DFT results

| crystal | symmetry | system | theory | remark | result |
|---|---|---|---|---|---|
| Pd3Pt | P-6m2 | (11-20) surface, 5.5 Å thin film | DFT-HSE06 | - | mean density of states in a window of roughly ±0.2 eV centred on EF 0.982 states/eV per atom |
| Ga2O4Pb | Fd-3m | - | MACE-MPA-0+D3(BJ) (machine-learned potential) | - | formation energy -1.70 eV atom⁻¹ |
| Cu3La2Sn4Zn | P-4m2 | - | WC | - | mean density of states in a window of roughly ±0.4 eV centred on EF 0.299 states/eV per atom |
| AgAuMg2 | Fm-3m | (110) surface, 13.9 Å thin film | HSEsol | - | vacuum work function 4.17 eV |
| BiBr6CsSr | P312 | V_Br⁰, 27 atoms/cell | DFT-r2SCAN | - | net spin magnetisation per cell 1 Bohr magnetons; highest spin moment of any atom 0.430 Bohr magnetons |
| Al3IrNb2 | P6_3/mmc | - | MS-B86bl | - | atomic volume 15.5 Å3/atom |
| Mo2Co2Ni3Si8 | R3m | - | DFT-HSE06 | - | mean density of states in a window of roughly ±0.4 eV centred on EF 0.310 states/eV per atom |
| GdTl9Te6 | I4/m | Zn substituting for Tl (9-fold site), 1 in 18 | DFT-r2SCAN | doubtful | ΔE_sub 1.00 eV |